Simulation summary

According to rev-vdW-DF2, Ir(cyclo[CCH2CH2CHCHCH2CH2CH])(MeCp) adsorbed on Ir(111) precovered with 5.0 O per nm² (1.61 nm² cell) has a net Bader charge on the adsorbate of 0.21 e, a work function change on adsorption of -1.48 eV and a highest harmonic wavenumber of the adsorbate of 3051 cm-1.